First-principles data

Crystal  Space group  System  Theory  Remark  Surface formation energy [J/m2]
(010)-oriented monoclinic InIr surface  C2/m  8.9-Å-thick slab  HSE  doubtful: it includes the strain energy of another functional's geometry  1.4
(10-10)-oriented trigonal Zn2MgO3 surface  P-3m1  10.4-Å-thick slab  r²SCAN  -  2.6
NbV2  P63/mmc  (10-10) surface, 8.7 Å film  GGA-PBEsol  -  2.8
(010)-oriented monoclinic Al2Ga3As4Sb surface  Cm  4.1-Å-thick slab  PET-OMAD-S (machine-learned potential)  -  0.6
(110)-oriented orthorhombic Ga2BaSi2 surface  Cmcm  11.9-Å-thick slab  SevenNet-l3i5 (machine-learned potential)  -  0.6
(11-20)-oriented rhombohedral ZrMgO3 surface  R-3  5.3-Å-thick slab  r2SCAN+SOC  doubtful: it includes the strain energy of another functional's geometry  1.2
(111)-oriented fcc NpH2 surface  -  11.8-Å-thick slab  GGA-PBEsol  not the ground state  1.1
(110)-oriented cubic SnIrRuMg surface  F-43m  6.7-Å-thick slab  HSE  doubtful: it includes the strain energy of another functional's geometry  1.9
(100)-oriented monoclinic AgCoY4 surface  C2/c  8.1-Å-thick slab  GGA-PBEsol  doubtful: the cells may differ in a second way, such as a distortion that only some of them made, so their differences needn't come from the stated change  1.1
(11-20)-oriented trigonal Al2CuNi3Hf2 surface  P3m1  10.2-Å-thick slab  r2SCAN+rVV10  -  2.5
(11-20)-oriented rhombohedral LuNaSe2 surface  R-3m  10.0-Å-thick slab  r²SCAN  -  0.8
(100)-oriented tetragonal AgCaAsO4 surface  I-4  5.6-Å-thick slab  GGA-PBEsol  -  0.3
MgSc2Ir  P4/mmm  (110) surface, 4.4 Å film  HSE  doubtful: it includes the strain energy of another functional's geometry  1.2
(11-20)-oriented rhombohedral Al3InP3Sb surface  R3m  8.1-Å-thick slab  DFT-LDA  doubtful: it includes the strain energy of another functional's geometry  0.8
(100)-oriented tetragonal Cu3Pt surface  I4/mmm  5.6-Å-thick slab  GAM  doubtful: it includes the strain energy of another functional's geometry  1.5
(11-20)-oriented rhombohedral InCdSbS surface  R3m  6.6-Å-thick slab  TM  doubtful: it includes the strain energy of another functional's geometry  0.4
Ca4Se3  R-3m  (10-11) surface, 7.1 Å film  GGA-PBEsol  -  0.9
(001)-oriented tetragonal Ti5Se4 surface  I4/m  6.9-Å-thick slab  HSE  doubtful: it includes the strain energy of another functional's geometry  1.4
(100)-oriented monoclinic GaPtS surface  P21  11.0-Å-thick slab  GGA-PBEsol  -  0.7
(11-20)-oriented trigonal AlAu6La2 surface  P-3m1  9.4-Å-thick slab  SevenNet-l3i5 (machine-learned potential)  -  0.7
(100)-oriented tetragonal IrUSi3 surface  I4mm  8.2-Å-thick slab  MACE-MPA-0 (machine-learned potential)  -  1.5
(100)-oriented tetragonal MnNb2Si2 surface  P4/mbm  6.3-Å-thick slab  MACE-MPA-0 (machine-learned potential)  not the ground state  2.2
(001)-oriented orthorhombic Ca2SrTe3 surface  Immm  20.4-Å-thick slab  r2SCAN+D3(BJ)  -  0.8
(001)-oriented orthorhombic SrBa3 surface  Cmcm  10.3-Å-thick slab  GGA-PBEsol  -  0.4
Ti5WMn4  P4/mmm  (110) surface, 4.2 Å film  GGA-PBEsol  -  2.6
(110)-oriented cubic CoMoTiHf surface  F-43m  8.8-Å-thick slab  MACE-MPA-0 (machine-learned potential)  -  2.1
HfZrMo  I4mm  (100) surface, 5.0 Å film  SG4  doubtful: it includes the strain energy of another functional's geometry  2.1
LaGa2Si2  P-3m1  (10-11) surface, 13.0 Å film  HSE  doubtful: it includes the strain energy of another functional's geometry  1.0
(10-11)-oriented rhombohedral Ga2Ir2Ta2Zr surface  R-3m  11.1-Å-thick slab  GGA-PBEsol  -  2.4
NaSO2  P2/c  (001) surface, 14.4 Å film  r²SCAN  doubtful: it includes the strain energy of another functional's geometry  0.5
Ru2NiAl2  I4mm  (110) surface, 4.2 Å film  HSE  doubtful: it includes the strain energy of another functional's geometry  2.1
(110)-oriented monoclinic GaAg2Y8 surface  C2/m  9.8-Å-thick slab  SCAN+rVV10  doubtful: it includes the strain energy of another functional's geometry  1.3